Computed values

Crystal	Space group	Functional	Result	lab value
Zn2I3Br3	No. 5	r²SCANh	calculated least direct gap 2.96 eV; calculated band gap with spin-orbit coupling 2.65 eV; density 4.14 g/cm³; energy above competing phases 5 meV/atom	-
As2Te2Se	No. 166	HSE06+D3	calculated least direct gap 1.12 eV; calculated band gap with spin-orbit coupling 0.66 eV; density 6.05 g/cm³; energy above competing phases 38 meV/atom	As2Te2Se (amorphous): optical gap 1.2 eV (absorption gap extrapolated to 0 K)
MgAlIrS4	No. 74	HSE06	calculated least direct gap 1.52 eV; calculated band gap with spin-orbit coupling 1.52 eV	-
Mg2Sb2Te5	No. 164	HSE06	calculated least direct gap 0.77 eV	-